Computed values

We ran RPBE at r2SCAN's lattice on Si on Hf's site next to interstitial O in monoclinic HfO2 in P21/c (charge -2, at a 3-fold site of O, C1 symmetry, local vibrational mode: the 2nd highest of 3) (remark: its lab check passed, but had no case like this) and found that its ω<sub>harm</sub> is 881 cm-1.

When ZrO<sub>2</sub>, tetragonal, S.G. P42/nmc, 6.25% of cation sites occupied by Ce (film constrained in plane to the (001) net of the polar phase, biaxially strained by -2%, own lowest-energy orientation, alloy modeled by one Zr<sub>30</sub>Ce<sub>2</sub>O<sub>64</sub> SQS) is calculated with DFT-r2SCAN (remark: not checked against measurements), the shortest lattice parameter of the pseudocubic cell is 4.997 Å, the middle pseudocubic lattice parameter is 5.157 Å and the largest of the three pseudocubic cell lengths is 5.199 Å.